DFT results

Q: What does r²SCAN with HSE06 band edges give for the N-terminated diamond(001)/HfGe interface (remark: this method failed its lab check)?
A: The electron Schottky barrier is 4.27 eV and the hole Schottky barrier is 1.03 eV.

Q: What does r²SCAN with HSE06 band edges give for Ti5Si3 on Si(110), with segregated As (remark: this method failed its lab check)?
A: The electron Schottky barrier is 0.27 eV and the hole Schottky barrier is 0.85 eV.

Task: estimate the r²SCAN+rVV10 with HSE06 band edges result for an orthorhombic PtSi(100) contact on monoclinic NdS$_{2}$(100) (remark: this method failed a lab check: a barrier's change between two metals on one substrate; 4f levels left out).
Answer: electron Schottky barrier -0.06 eV and hole Schottky barrier 1.07 eV

Q: What does r²SCAN with HSE06 band edges give for the AlGaN$_{2}$(0001)/TaPd$_{2}$ interface (remark: this method failed its lab check)?
A: The electron Schottky barrier is 1.06 eV and the hole Schottky barrier is 3.12 eV.

Task: estimate the r²SCAN+rVV10 with HSE06 band edges result for the In(101)/LaAlO$_{3}$(11$\bar{2}$0) (rhombohedral perovskite structure) interface.
Answer: electron Schottky barrier 1.25 eV

Task: estimate the r²SCAN with HSE06 band edges result for the Si(111)/Ru$_{2}$Si interface, with Pt segregated at the interface (remark: this method failed its lab check).
Answer: electron Schottky barrier 0.69 eV and hole Schottky barrier 0.43 eV

Q: What does r²SCAN with HSE06 band edges give for the AlSb(110)/IrO$_{2}$ interface (remark: this method failed a lab check: a barrier's change between two contacts on one III–V crystal; this method failed a lab check: a barrier's change between two nitrides or other such compounds on Si or Ge)?
A: The electron Schottky barrier is 1.50 eV and the hole Schottky barrier is 0.07 eV.

Q: What does r²SCAN with HSE06 band edges give for Sc3Si5 on GaN(0001) (remark: this method failed its lab check)?
A: The electron Schottky barrier is 0.51 eV and the hole Schottky barrier is 2.64 eV.

Q: What does r²SCAN with HSE06 band edges give for the Ge(110)/PtSn$_{4}$ interface (remark: this method failed its lab check)?
A: The electron Schottky barrier is 0.70 eV and the hole Schottky barrier is -0.04 eV.

Task: estimate the r²SCAN with hybrid band edges result for amorphous Si2Ta2O9 on InGaP2 (remark: a learned potential made the glass; this method failed its lab check).
Answer: conduction-band offset (Si$_{2}$Ta$_{2}$O$_{9}$ minus InGaP$_{2}$) 1.655 eV and valence-band offset (InGaP$_{2}$ minus Si$_{2}$Ta$_{2}$O$_{9}$) 3.36 eV

Task: estimate the HSE06 result for Se in place of Si at the interface of TiSi(001) on Si(111) (1.95×10¹⁴ per cm²) (remark: a lone dopant may differ; an idealized interface; the same calculation in r2SCAN failed its lab check).
Answer: electron Schottky barrier height 0.19 eV and p-type Schottky barrier height 0.96 eV

Q: What does r²SCAN+rVV10 with HSE06 band edges give for a hexagonal YCu$_{5}$(0001) contact on rhombohedral GaF$_{3}$(0001) (remark: this method failed a lab check: a barrier's change between two metals on one substrate)?
A: The electron Schottky barrier is 0.24 eV and the hole Schottky barrier is 7.52 eV.

Task: estimate the r²SCAN with hybrid band edges result for the B$_{0.8}$Hf$_{0.2}$O$_{1.37}$N$_{0.15}$/GaN interface (remark: a learned potential made the glass; this method failed a lab check: barrier for electrons).
Answer: conduction-band offset (B$_{0.8}$Hf$_{0.2}$O$_{1.37}$N$_{0.15}$ minus GaN) 3.577 eV

Task: estimate the r²SCAN with hybrid band edges result for the Ho$_{2}$Si$_{2}$O$_{7}$/Si interface (remark: a learned potential made the glass; this method failed its lab check; 4f levels left out).
Answer: conduction-band offset (Ho$_{2}$Si$_{2}$O$_{7}$ minus Si) 2.072 eV and valence-band offset (Si minus Ho$_{2}$Si$_{2}$O$_{7}$) 4.111 eV

Task: estimate the r²SCAN+rVV10 with HSE06 band edges result for a rhombohedral PtCoO$_{2}$(0001) contact on monoclinic SrNb$_{2}$O$_{6}$(011) (remark: this method failed a lab check: a barrier's change between two metals on one substrate).
Answer: electron Schottky barrier 1.00 eV and hole Schottky barrier 3.51 eV

Task: estimate the r²SCAN+rVV10 with HSE06 band edges result for a cubic ScPt(110) contact on monoclinic Ta$_{2}$O$_{5}$(110) (remark: this method failed a lab check: a barrier's change between two metals on one substrate).
Answer: electron Schottky barrier 0.55 eV and hole Schottky barrier 4.14 eV